First-principles data

At the MACE-MPA-0 (machine-learned potential) level, Ga$_4$WMoSb$_2$O$_{16}$ [Immm] shows a polycrystalline transverse sound velocity of 3.786 km s⁻¹ and a Θ$_D$ (elastic) of 560.8 K.